| formula | space group | functional | reflectivity at 450 nm [%] | reflectivity at 550 nm [%] | reflectivity at 633 nm [%] | reflectivity at 650 nm [%] |
|---|---|---|---|---|---|---|
| Sc-Ag-Au compound ScAgAu4 | No. 12 | r2SCAN meta-GGA | 39 | 46 | 54 | 56 |
| Ba-Ru-In compound BaRu2In9 | No. 191 | r2SCAN meta-GGA | 55 | 59 | 55 | 55 |